Simulation summary

Within a fit to the RPA's screening (on r2SCAN's bands), Ga6S7 (P3m1) is found to have an inverse screening radius of 1.23 Å⁻¹.
BaSrNH (P3m1) was studied in a fit to the RPA's screening (on r2SCAN's bands), where its inverse screening radius equals 1.22 Å⁻¹.
Within a fit to the RPA's screening (on r2SCAN's bands), LiInSnTe4 (I-4) is found to have an inverse screening radius of 1.11 Å⁻¹.
TlSiH2Cl (P21/m) was studied in a fit to the RPA's screening (on r2SCAN's bands), where its inverse screening radius equals 1.14 Å⁻¹.
MgAl2Se4 (R-3m) was studied in a fit to the RPA's screening (on r2SCAN's bands), where its inverse screening radius equals 1.19 Å⁻¹.
Within a fit to the RPA's screening (on r2SCAN's bands), Rb2CaH4 (I4/mmm) is found to have an inverse screening radius of 1.17 Å⁻¹.
Within a fit to the RPA's screening (on r2SCAN's bands), NaCaIBr2 (P-1) is found to have an inverse screening radius of 1.17 Å⁻¹.
Within a fit to the RPA's screening (on r2SCAN's bands), NaAsS2 (Pm) is found to have an inverse screening radius of 1.17 Å⁻¹.